First-principles data

Calculations on the 15 O atoms (those within 4 Å of the defect) at an O vacancy holding one H (charge -1; as H on metal; the missing O was bonded to 3 In and 1 Ga; nearest metals In at 1.6 Å, Ga at 1.7 Å, In at 2.4 Å, In at 2.4 Å and Ga at 3.6 Å) in amorphous InGaO_x (In/Ga = 1/1) with DFT-r2SCAN (remark: not checked against measurements; a learned potential made the glass; metals trap two of the electrons, and in HSE06 such forms are almost never as stable as charge +1; without the cell's charged background, about 0.2 eV higher per unit of positive charge) yield a site-averaged initial-state O 1s CLBE shift relative to the same sites without the defect of -0.01 eV.
Calculations on the 14 O atoms (those within 4 Å of the defect) at an O vacancy (charge +2; the missing O was bonded to 1 In and 2 Ga; nearest metals Ga at 1.7 Å, Ga at 2.0 Å, In at 2.5 Å, Ga at 3.0 Å and Ga at 3.0 Å) in amorphous In-Ga oxide (In:Ga = 1:2) with DFT-r2SCAN (remark: not checked against measurements; a learned potential made the glass; without the cell's charged background, about 0.2 eV higher per unit of positive charge) yield a site-averaged initial-state O 1s CLBE shift relative to the same sites without the defect of 0.25 eV.
Calculations on the model's 8 O atoms bonded to two Al and one Hf in the amorphous Al2O3 in a stack of o-HfO2(100) on a-Al2O3 with PBEsol on HSE06 geometries (remark: atoms' shifts narrowly missed their lab check; one small model of the interface) yield a mean initial-state O 1s binding energy shift relative to the average in the amorphous Al2O3 interior of -0.09 eV, a min. initial-state O 1s CLS (vs. a-Al2O3 interior average) of -0.54 eV and a highest O 1s core-level BE shift excluding final-state effects, referenced to the mean line inside the amorphous Al2O3 of 0.26 eV.
With DFT-r2SCAN, we obtain for the 10 non-hydroxyl O atoms (those within 4 Å of the defect) at interstitial H (charge -1; as a hydroxyl; nearest metals Zn at 2.5 Å, In at 2.6 Å, In at 2.6 Å, Zn at 2.7 Å and In at 2.9 Å) in amorphous InZnO_x (In/Zn = 2/1) (remark: not checked against measurements; a learned potential made the glass; it may ionize in a larger cell; metals trap two of the electrons, and in HSE06 such forms are almost never as stable as charge +1; includes a lasting rearrangement of the glass; without the cell's charged background, about 0.2 eV higher per unit of positive charge) a site-averaged initial-state O 1s CLBE shift relative to the same sites without the defect of 0.11 eV.